Simulation summary

Task: estimate the r²SCAN+rVV10 result for Ba5PS3 (P2/m).
Answer: modulus of rigidity 11 GPa and modulus of elasticity 28 GPa

Task: estimate the DFT-r2SCAN result for LaRuAl (P4/nmm).
Answer: modulus of rigidity 24 GPa and modulus of elasticity 63 GPa

Task: estimate the DFT-r2SCAN result for FeMnYO4 (Pnma).
Answer: modulus of rigidity 50 GPa and modulus of elasticity 133 GPa

Task: estimate the DFT-r2SCAN result for CsAlAs2SeS4 (P1).
Answer: modulus of rigidity 8 GPa and modulus of elasticity 20 GPa

Q: What does DFT-r2SCAN give for CaBe2Ge2-type Ir2LaSi2?
A: The modulus of rigidity is 69 GPa and the modulus of elasticity is 184 GPa.

Task: estimate the DFT-r2SCAN result for AlRh2Mg2 (I4/mmm).
Answer: modulus of rigidity 74 GPa and modulus of elasticity 177 GPa

Q: What does DFT-r2SCAN give for MgZr4N5 (I4/m)?
A: The modulus of rigidity is 168 GPa and the modulus of elasticity is 410 GPa.

Task: estimate the DFT-PBEsol result for Al7Ti3 (C2/m).
Answer: modulus of rigidity 80 GPa and modulus of elasticity 194 GPa

Task: estimate the DFT-r2SCAN result for Cu4Pt8Y (I4/mmm).
Answer: modulus of rigidity 52 GPa and modulus of elasticity 144 GPa

Task: estimate the DFT-r2SCAN result for kappa-phase Mo4Hf9Ge.
Answer: modulus of rigidity 64 GPa and modulus of elasticity 168 GPa

Q: What does DFT-r2SCAN give for GeNb2Mo2S8 (Cmce)?
A: The modulus of rigidity is 46 GPa and the modulus of elasticity is 111 GPa.

Q: What does r²SCAN+rVV10 give for Cu3Ga4Se8 (Pm)?
A: The modulus of rigidity is 25 GPa and the modulus of elasticity is 65 GPa.